Computed values

When Ge3O4 [Pbam] is calculated with DFT-r2SCAN, the DOS effective mass m_d* of the conduction band is 2.0 m₀, the CB effective density of states at 300 K is 6.9e+19 per cm³, the energy distance from the lowest conduction band to the next is 0.00 eV, the m_h is 1.3 m₀, the effective hole mass for density of states calculations is 1.9 m₀ and the hole effective density of states (Nv) at 300 K is 6.5e+19 per cm³. When monoclinic FeLiKCl4 [P21] is calculated with r2SCAN+U+rVV10, the DOS effective mass m_d* of the conduction band is 6.0 m₀, the CB effective density of states at 300 K is 3.6e+20 per cm³, the CB1–CB2 separation within the CBM spin channel is 0.06 eV, the m_h is 25 m₀, the effective hole mass for density of states calculations is 13 m₀ and the hole effective density of states (Nv) at 300 K is 1.1e+21 per cm³.